[PET-OMat-S (machine-learned potential)] orthorhombic Sc₂Se₄Zr (Cmmm): bulk modulus = 64 GPa
[GGA-PBEsol] orthorhombic AgLaY (Cmcm): bulk modulus = 46 GPa
[GGA-PBEsol] monoclinic At₃Ca₄P₃Sr₂ (C2/m): bulk modulus = 34 GPa
[HSE] trigonal BaLa (P-3m1): bulk modulus = 15 GPa
[GGA-PBEsol] monoclinic Cd₃PbS₂Se₂ (C2): bulk modulus = 35 GPa
[GGA-PBEsol] HfMo2C3 (P-3m1): bulk modulus = 321 GPa
[GGA-PBEsol] rhombohedral Al₄InP₄Sb (R3m): bulk modulus = 73 GPa
[GGA-PBEsol] orthorhombic NbRu₂Ta₂W (Cmmm): bulk modulus = 267 GPa
[GGA-PBEsol] orthorhombic CuGaV₂ (Pmmm): bulk modulus = 178 GPa
[PET-MAD-S 1.6 (machine-learned potential)] BaSc2ZnSe5 (I4/mcm): bulk modulus = 64 GPa
[r2SCAN+D3(BJ)] Ca4AgAs (P2/m): bulk modulus = 24 GPa
[GGA-PBEsol] orthorhombic As₂Ga₆P₃Sb (Pmm2): bulk modulus = 73 GPa
[MACE-MPA-0 (machine-learned potential)] tetragonal Ag₅Hf (P4/mmm): bulk modulus = 87 GPa
[MACE-MPA-0 (machine-learned potential)] tetragonal AgCrHf (P4/nmm): bulk modulus = 107 GPa
[PET-OMat-S (machine-learned potential)] monoclinic Ag₅Cu₂ (C2/m): bulk modulus = 97 GPa
[GGA-PBEsol] tetragonal O₄PbZr (I-4m2): bulk modulus = 150 GPa